Calculated properties

amorphous In-Ga oxide (In:Ga = 1:1), 36 Ga atoms, defect-free, quenched sample 7 by LAK on r2SCAN geometries (remark: such values missed their lab check; a learned potential made the glass) → average magnitude of the ⁷¹Ga quadrupole coupling constant C_Q over all Ga atoms 17.1 MHz, mean absolute ⁷¹Ga quadrupolar coupling constant C_Q over the 25 sites coordinated by 4 O atoms 16.6 MHz, mean absolute ⁷¹Ga quadrupolar coupling constant C_Q over the 11 sites coordinated by 5 O atoms 18.3 MHz
amorphous In-Ga-Zn oxide (In:Ga:Zn = 2:1:1), 18 Ga atoms, defect-free, quenched sample 8 by r2SCAN with semicore states (remark: such values missed their lab check; a learned potential made the glass) → average magnitude of the ⁷¹Ga quadrupole coupling constant C_Q over all Ga atoms 19.1 MHz, mean absolute ⁷¹Ga quadrupolar coupling constant C_Q over the 11 sites coordinated by 4 O atoms 20.0 MHz, mean absolute ⁷¹Ga quadrupolar coupling constant C_Q over the 7 sites coordinated by 5 O atoms 17.6 MHz